amorphous InZnO_x (In/Zn = 5/1), O atom (bonded to 3 In and 1 Zn; to 4 In and 1 Zn without the defect; 3.60 Å from the defect) at an O vacancy (charge 0; the missing O was bonded to 2 In and 1 Zn; nearest metals In at 1.2 Å, In at 2.1 Å, Zn at 2.2 Å, Zn at 3.1 Å and In at 3.4 Å)
functional: LAK on r2SCAN geometries
remark: such values missed their lab check; a learned potential made the glass
¹⁷O NMR quadrupolar coupling parameter C_Q: -2.44 MHz

amorphous phase of In-Ga-Zn-O with 1:3:6 cation stoichiometry, O atom (bonded to 2 In and 1 Zn at 1.91 to 2.08 Å), defect-free, quenched sample 8
functional: HSE06 on r2SCAN geometries
remark: such values missed their lab check; a learned potential made the glass
¹⁷O NMR quadrupolar coupling parameter C_Q: 4.88 MHz

amorphous Ga-Zn oxide (Ga:Zn = 5:1), O atom (bonded to 2 Ga and 1 Zn; 3.60 Å from the defect) at interstitial H (charge +1; as a hydroxyl; nearest metals Ga at 2.4 Å, Ga at 2.5 Å, Ga at 2.9 Å, Ga at 3.0 Å and Ga at 3.0 Å)
functional: r2SCAN
remark: such values missed their lab check; a learned potential made the glass
¹⁷O NMR quadrupolar coupling parameter C_Q: 4.78 MHz
asymmetry parameter η of the electric field gradient tensor: 0.53

amorphous phase of In-Ga-Zn-O with 2:3:1 cation stoichiometry, O atom (bonded to 1 In, 1 Ga and 2 Zn; 3.69 Å from the defect) at an O vacancy holding one H (charge -1; as H on metal; the missing O was bonded to 1 In, 2 Ga and 1 Zn; nearest metals Zn at 1.6 Å, Ga at 2.0 Å, Ga at 2.1 Å, In at 2.5 Å and Ga at 2.9 Å)
functional: r2SCAN
remark: such values missed their lab check; a learned potential made the glass; it may ionize in a larger cell; metals trap two of the electrons, and in HSE06 such forms are almost never as stable as charge +1
¹⁷O NMR quadrupolar coupling parameter C_Q: -3.89 MHz
asymmetry parameter η of the electric field gradient tensor: 0.71

amorphous InGaO_x (In/Ga = 1/5), O atom (bonded to 1 In and 2 Ga; 2.68 Å from the defect) at an O vacancy (charge +2; the missing O was bonded to 3 Ga; nearest metals Ga at 2.1 Å, Ga at 2.3 Å, Ga at 2.7 Å, Ga at 2.7 Å and Ga at 3.8 Å)
functional: LAK on r2SCAN geometries
remark: such values missed their lab check; a learned potential made the glass
¹⁷O NMR quadrupolar coupling parameter C_Q: 4.23 MHz

amorphous phase of In-Ga-Zn-O with 4:1:1 cation stoichiometry, O atom (bonded to 2 In and 1 Ga; 2.85 Å from the defect) at an O vacancy holding two H (charge 0; as two H on metals; the missing O was bonded to 3 In and 1 Zn; nearest metals In at 2.2 Å, Zn at 2.2 Å, In at 2.3 Å, In at 2.5 Å and Ga at 3.2 Å)
functional: r2SCAN
remark: such values missed their lab check; a learned potential made the glass
¹⁷O NMR quadrupolar coupling parameter C_Q: 3.98 MHz
asymmetry parameter η of the electric field gradient tensor: 0.29

glassy InGaZnO<sub>4</sub>, O atom (bonded to 2 In and 1 Zn; 3.94 Å from the defect) at an O vacancy (charge +2; the missing O was bonded to 4 Zn; nearest metals Zn at 2.3 Å, Zn at 2.4 Å, Zn at 2.4 Å, Zn at 3.3 Å and Zn at 3.4 Å)
functional: HSE06 on r2SCAN geometries
remark: such values missed their lab check; a learned potential made the glass
¹⁷O NMR quadrupolar coupling parameter C_Q: 2.61 MHz

amorphous In-Zn oxide (In:Zn = 1:1), O atom (bonded to 2 In and 2 Zn at 2.00 to 2.16 Å), defect-free, quenched sample 5
functional: HSE06 on r2SCAN geometries
remark: such values missed their lab check; a learned potential made the glass
¹⁷O NMR quadrupolar coupling parameter C_Q: 3.09 MHz

amorphous phase of In-Ga-Zn-O with 3:1:2 cation stoichiometry, O atom (bonded to 4 In; 2.55 Å from the defect) at an O vacancy (charge +2; the missing O was bonded to 2 In, 1 Ga and 1 Zn; nearest metals In at 1.9 Å, Ga at 2.0 Å, In at 2.6 Å, In at 2.9 Å and Zn at 3.2 Å)
functional: LAK on r2SCAN geometries
remark: such values missed their lab check; a learned potential made the glass; includes a lasting rearrangement of the glass; the sign means little, as η is near 1
¹⁷O NMR quadrupolar coupling parameter C_Q: -2.57 MHz

amorphous phase of In-Ga-Zn-O with 3:1:1 cation stoichiometry, O atom (bonded to 2 In, 1 Ga and 1 Zn; 3.79 Å from the defect) at interstitial H (charge +1; as a hydroxyl; nearest metals In at 2.5 Å, Ga at 2.6 Å, In at 2.7 Å, In at 2.7 Å and In at 2.7 Å)
functional: LAK on r2SCAN geometries
remark: such values missed their lab check; a learned potential made the glass
¹⁷O NMR quadrupolar coupling parameter C_Q: -3.93 MHz

amorphous phase of In-Ga-Zn-O with 10:1:1 cation stoichiometry, O atom (bonded to 4 In; 3.28 Å from the defect) at an O vacancy with one H 2.5 Å away (charge -1; as H on metal; the missing O was bonded to 2 In and 1 Ga; the metals nearest to the vacant site are In at 1.4 Å, Ga at 1.6 Å, In at 2.2 Å, In at 3.2 Å and In at 3.5 Å)
functional: LAK on r2SCAN geometries
remark: such values missed their lab check; a learned potential made the glass; metals trap two of the electrons, and in HSE06 such forms are almost never as stable as charge +1
¹⁷O NMR quadrupolar coupling parameter C_Q: 0.75 MHz

glassy In<sub>2</sub>O<sub>3</sub>, O atom (bonded to 4 In at 2.17 to 2.32 Å), defect-free, quenched sample 5
functional: r2SCAN
remark: such values missed their lab check; a learned potential made the glass
¹⁷O NMR quadrupolar coupling parameter C_Q: 1.88 MHz
asymmetry parameter η of the electric field gradient tensor: 0.55

amorphous GaZnO_x (Ga/Zn = 1/1), O atom (bonded to 1 Ga and 2 Zn; 3.49 Å from the defect) at an O vacancy (charge +2; the missing O was bonded to 2 Ga and 1 Zn; nearest metals Ga at 3.0 Å, Zn at 3.0 Å, Ga at 3.0 Å, Ga at 3.0 Å and Ga at 3.7 Å)
functional: HSE06 on r2SCAN geometries
remark: such values missed their lab check; a learned potential made the glass; includes a lasting rearrangement of the glass
¹⁷O NMR quadrupolar coupling parameter C_Q: 5.76 MHz

amorphous In-Ga oxide (In:Ga = 3:1), O atom (bonded to 2 In and 1 Ga at 1.83 to 2.10 Å), defect-free, quenched sample 7
functional: HSE06 on r2SCAN geometries
remark: such values missed their lab check; a learned potential made the glass
¹⁷O NMR quadrupolar coupling parameter C_Q: 5.34 MHz

amorphous In-Ga oxide (In:Ga = 1:1), O atom (bonded to 4 In; 3.97 Å from the defect) at interstitial H (charge -1; as H on metal; nearest metals In at 1.8 Å, Ga at 2.9 Å, Ga at 3.0 Å, Ga at 3.2 Å and Ga at 3.3 Å)
functional: LAK on r2SCAN geometries
remark: such values missed their lab check; a learned potential made the glass; usually not the lowest form at this charge
¹⁷O NMR quadrupolar coupling parameter C_Q: -0.38 MHz

amorphous phase of In-Ga-Zn-O with 5:1:6 cation stoichiometry, O atom (neighbours Ga at 1.82 Å (which has 4 O), In at 2.07 Å (5 O), In at 2.13 Å (5 O); 3.49 Å from the defect) at an O vacancy holding one H (charge +1; as H on metal; the missing O was bonded to 2 In and 2 Zn; nearest metals Zn at 1.7 Å, In at 2.0 Å, In at 2.6 Å, Zn at 2.8 Å and Zn at 3.0 Å)
functional: r2SCAN
remark: such values missed their lab check; a learned potential made the glass
¹⁷O NMR quadrupolar coupling parameter C_Q: 3.55 MHz
asymmetry parameter η of the electric field gradient tensor: 0.74

amorphous phase of In-Ga-Zn-O with 2:1:2 cation stoichiometry, O atom (bonded to 1 In, 1 Ga and 1 Zn at 1.86 to 2.14 Å), defect-free, quenched sample 5
functional: r2SCAN
remark: such values missed their lab check; a learned potential made the glass
¹⁷O NMR quadrupolar coupling parameter C_Q: 5.23 MHz
asymmetry parameter η of the electric field gradient tensor: 0.23

amorphous phase of In-Ga-Zn-O with 1:1:4 cation stoichiometry, O atom (bonded to 2 In and 2 Zn; 2.56 Å from the defect) at an O vacancy holding one H (charge -1; as H on metal; the missing O was bonded to 1 In and 2 Zn; nearest metals Zn at 1.6 Å, Zn at 1.8 Å, In at 1.8 Å, Zn at 2.8 Å and In at 2.9 Å)
functional: HSE06 on r2SCAN geometries
remark: such values missed their lab check; a learned potential made the glass; metals trap two of the electrons, and in HSE06 such forms are almost never as stable as charge +1
¹⁷O NMR quadrupolar coupling parameter C_Q: -1.85 MHz

amorphous In-Ga-Zn oxide (In:Ga:Zn = 2:1:3), O atom (bonded to 1 In and 3 Zn; 2.80 Å from the defect) at interstitial H (charge -1; as H on metal; nearest metals Zn at 1.6 Å, In at 1.9 Å, Zn at 2.4 Å, Zn at 2.5 Å and Ga at 2.9 Å)
functional: r2SCAN
remark: such values missed their lab check; a learned potential made the glass; usually not the lowest form at this charge
¹⁷O NMR quadrupolar coupling parameter C_Q: 2.43 MHz
asymmetry parameter η of the electric field gradient tensor: 0.60

amorphous In-Ga oxide (In:Ga = 2:1), O atom (bonded to 1 In and 2 Ga at 1.83 to 2.15 Å), defect-free, quenched sample 5
functional: HSE06 on r2SCAN geometries
remark: such values missed their lab check; a learned potential made the glass; the sign means little, as η is near 1
¹⁷O NMR quadrupolar coupling parameter C_Q: -4.31 MHz

amorphous InGaO_x (In/Ga = 1/2), O atom (bonded to 2 Ga at 1.79 to 1.80 Å), defect-free, quenched sample 8
functional: r2SCAN
remark: such values missed their lab check; a learned potential made the glass; the sign means little, as η is near 1
¹⁷O NMR quadrupolar coupling parameter C_Q: 4.67 MHz
asymmetry parameter η of the electric field gradient tensor: 0.93

amorphous InZnO_x (In/Zn = 1/5), O atom (bonded to 1 In and 3 Zn; 3.15 Å from the defect) at an O vacancy (charge +2; the missing O was bonded to 4 Zn; nearest metals Zn at 2.0 Å, Zn at 2.1 Å, Zn at 2.3 Å, Zn at 2.5 Å and Zn at 3.3 Å)
functional: LAK on r2SCAN geometries
remark: such values missed their lab check; a learned potential made the glass; includes a lasting rearrangement of the glass
¹⁷O NMR quadrupolar coupling parameter C_Q: -1.91 MHz

amorphous In-Ga-Zn oxide (In:Ga:Zn = 1:2:1), O atom (bonded to 2 In and 1 Ga; to 3 In without the defect; 2.54 Å from the defect) at an O vacancy holding one H (charge -1; as H on metal; the missing O was bonded to 1 In and 2 Ga; nearest metals Ga at 1.9 Å, Ga at 1.9 Å, Zn at 3.0 Å, Ga at 3.1 Å and Ga at 3.2 Å)
functional: HSE06 on r2SCAN geometries
remark: such values missed their lab check; a learned potential made the glass; it may ionize in a larger cell; metals trap two of the electrons, and in HSE06 such forms are almost never as stable as charge +1; includes a lasting rearrangement of the glass
¹⁷O NMR quadrupolar coupling parameter C_Q: -6.13 MHz

amorphous GaZnO_x (Ga/Zn = 1/5), O atom (bonded to 4 Zn; 2.75 Å from the defect) at an O vacancy holding one H (charge -1; as H on metal; the missing O was bonded to 4 Zn; nearest metals Zn at 1.9 Å, Zn at 2.0 Å, Zn at 2.1 Å, Zn at 2.2 Å and Zn at 3.4 Å)
functional: r2SCAN
remark: such values missed their lab check; a learned potential made the glass; it may ionize in a larger cell; metals trap two of the electrons, and in HSE06 such forms are almost never as stable as charge +1
¹⁷O NMR quadrupolar coupling parameter C_Q: 1.66 MHz
asymmetry parameter η of the electric field gradient tensor: 0.87

amorphous GaZnO_x (Ga/Zn = 1/2), O atom (bonded to 2 Ga and 1 Zn; 3.18 Å from the defect) at interstitial H (charge -1; as a hydroxyl; nearest metals Zn at 2.4 Å, Zn at 2.6 Å, Zn at 2.6 Å, Zn at 2.6 Å and Zn at 2.7 Å)
functional: r2SCAN
remark: such values missed their lab check; a learned potential made the glass; metals trap two of the electrons, and in HSE06 such forms are almost never as stable as charge +1; includes a lasting rearrangement of the glass
¹⁷O NMR quadrupolar coupling parameter C_Q: 5.66 MHz
asymmetry parameter η of the electric field gradient tensor: 0.23

amorphous GaZnO_x (Ga/Zn = 2/1), O atom (bonded to 3 Ga and 1 Zn at 1.95 to 2.09 Å), defect-free, quenched sample 5
functional: HSE06 on r2SCAN geometries
remark: such values missed their lab check; a learned potential made the glass
¹⁷O NMR quadrupolar coupling parameter C_Q: 2.02 MHz

glassy Ga<sub>2</sub>O<sub>3</sub>, O atom (bonded to 3 Ga at 1.84 to 2.00 Å) (the lower in coupling of 2 such), defect-free, quenched sample 8
functional: r2SCAN
remark: such values missed their lab check; a learned potential made the glass; the sign means little, as η is near 1
¹⁷O NMR quadrupolar coupling parameter C_Q: 5.26 MHz
asymmetry parameter η of the electric field gradient tensor: 0.93

amorphous InZnO_x (In/Zn = 2/1), O atom (bonded to 3 In at 2.05 to 2.17 Å), defect-free, quenched sample 4
functional: r2SCAN
remark: such values missed their lab check; a learned potential made the glass
¹⁷O NMR quadrupolar coupling parameter C_Q: 5.12 MHz
asymmetry parameter η of the electric field gradient tensor: 0.25